monoclinic Ti4CoAl3 intermetallic (Cm) by HISS → mean density of states in a window of roughly ±0.2 eV centred on EF 0.452 states/eV per atom
orthorhombic gallium aluminum antimonide Ga7AlSb8 (Amm2), Zn substituting for Ga (site 3 of 4), 1 out of 14 by DFT (r2SCAN) → lattice parameter a 8.726 angstrom, b 8.696 angstrom, lattice parameter c 12.16 angstrom, average nearest-neighbor distance at the 4-coordinate dopant site 2.615 angstrom, lattice volume change on a per-atom basis -0.373 %